| Compound | Functional | Remark | Result |
|---|---|---|---|
| Ba3SiO5(110) covered by AlN(11-20) | r2SCAN+rVV10 | - | work of separation (WoS) 1.99 J/m²; shortest interfacial contact distance 1.80 Å; interface dipole barrier 2.45 eV |
| bixbyite-structured In2O3(110)/Mo(110) interface | r2SCAN+rVV10 | this method failed a lab check: a work of adhesion's change between two substrates | interfacial cleavage energy 2.50 J/m²; adhesion work (no more than twice the surface energy of the metal) 2.50 J/m²; contact angle (CA) 105 ° |
| ZnF2(100) covered by SnO2(100), lattice match 2 | r2SCAN+rVV10 | - | work of separation (WoS) 2.34 J/m²; shortest interfacial contact distance 1.93 Å; interface dipole barrier 0.0799 eV |
| Ge(100) covered by LaZn5(0001), lattice match 4 | r2SCAN+rVV10 | this method failed a lab check: work of separation | work of separation (WoS) 2.01 J/m² |